Crystal	Symmetry	System	Theory	Remark	Relative energy E_rel (reference: R3m ordering) [meV/atom]
TaTiNbW4Cr	R-3m	R-3m order with 0% unlike pairs	DFT-HSE06	doubtful: it includes the strain energy of another functional's geometry	-1.157
BaCaSeTe	P21/m	Pm order with 50% unlike pairs	DFT-PBEsol	-	-1.800
Ga3AlN3P	R3m, No. 160	Cm ordering, 50% unlike pairs	RPA@r²SCAN	-	0.008
Bi3SbTe6	R-3m, No. 166	R-3m ordering, 0% unlike pairs	MS-B86bl	doubtful: it includes the strain energy of another functional's geometry	-0.479
K3TaSeTe3	Cm	Cm order with 44% unlike pairs	DFT-HSE06	-	4.963
Rb3NbSe3Te	Cc, No. 9	-	DFT (LDA)	doubtful: it includes the strain energy of another functional's geometry	2.565
Hg2Cd2S2TeSe	P1, No. 1	-	N12	doubtful: it includes the strain energy of another functional's geometry	-6.459
BeZn3TeS3	Imm2	Cm order with 42% unlike pairs	DFT (LDA)	doubtful: it includes the strain energy of another functional's geometry	9.906
Ag3NbSeTe3	R3m	Cm order with 50% unlike pairs	DFT-r2SCAN	-	0.002
Be3ZnTe3S	Imm2, No. 44	Cm ordering, 42% unlike pairs	DFT-HSE06	-	6.647
Pb3MgSnSe5	R-3m, No. 166	R-3m ordering, 0% unlike pairs	PET-OMat-S (machine-learned potential)	-	-1.399
ZrPtNi3Pd	Cm	Cm order with 33% unlike pairs	PET-OMat-S (machine-learned potential)	-	9.728
Ca3Ni7SiGe	R-3m, No. 166	R-3m ordering, 100% unlike pairs	DFT (LDA)	doubtful: it includes the strain energy of another functional's geometry	0.109
Pb7Se3Te4	R-3m, No. 166	R-3m ordering, 14% unlike pairs	DFT-HSE06	doubtful: it includes the strain energy of another functional's geometry	-0.100
Ti2Ta2Ru2Co3Ni3	Cm, No. 8	-	DFT-HSE06	doubtful: it includes the strain energy of another functional's geometry	-5.558
HgZnSe2	Ima2, No. 46	-	DFT-r2SCAN	-	-7.587
Au2InSn	Pm, No. 6	Pm ordering, 100% unlike pairs	DFT (LDA)	doubtful: it includes the strain energy of another functional's geometry	13.11
Rb4BeAsP	P1, No. 1	-	optB88-vdW	doubtful: it includes the strain energy of another functional's geometry	0.243